formula; symmetry; functional; RPA underbinding in the cohesive energy [eV per atom]
calcium fluoride; P42/mnm; derived from diffusion Monte Carlo on cohesion (with LDA's fixed nodes) and from the RPA on formation and cohesion (on r²SCAN's orbitals); 0.27